Calculated properties

thermal ALD of NiAl on Al-terminated NiAl(100) from Ni(EtCp)2, then Al(CH3CH(CH2)CH3)3 (doses: 10 Pa for 2 s then 100 Pa for 10 s, with 5 s purges) was studied in a mean-field microkinetic model on rev-vdW-DF2 (worse than guessing on published processes) (remark: this model missed its lab check; the model has no sink for the precursor's carbon, so any that stays limits growth; no growth of NiAl; that may be false, as this functional puts deposition too far uphill; the co-reactant alone keeps depositing its own metal; not yet steady), where its net growth per cycle of aluminum at a deposition temperature of 100 °C equals 0.016 atoms/nm² and its net growth per cycle of nickel at a deposition temperature of 100 °C equals 0.00 atoms/nm².